DFT (r2SCAN) run on amorphous phase of InGaZnO4 (270 K/ps quench), Ga atom (bonded to 4 O; 3.87 Å from the defect) at an O vacancy holding one H (charge +1; as H on metal; the missing O was bonded to 1 In and 2 Ga; nearest metals Ga at 1.8 Å, Ga at 2.0 Å, In at 2.5 Å, In at 3.2 Å and Zn at 3.2 Å) (remark: not checked against measurements; a learned potential made the glass; includes a lasting rearrangement of the glass; without the cell's charged background, about 0.2 eV higher per unit of positive charge; with the core hole its sign may differ) finished: initial-state Ga 1s core-level shift (CLS) from the mean Ga binding energy in the defect-free film = 0.23 eV, initial-state gallium 1s core-electron binding energy minus that of the same atom without the defect = -0.17 eV